- YS2 (yttrium disulfide) (P4_2/mnm): BLYP volume 28.9 Å³/atom